Calculated properties

PBEsol (partly with r²SCAN force constants) + T-matrix run on 4H-silicon carbide, substitutional Re impurity at the C site (ReC), 4H phase, k site of the C sublattice, net charge +3, with off-center relaxation of Re (remark: not checked against measurements; the defect's scattering is probably a little low; a charged defect's resonance can depend on the cell's size; from a small supercell, whose images affect the defect strongly) finished: lowest phonon resonance frequency (sharp or broad resonance) in the scattering phase shifts = 2.9 THz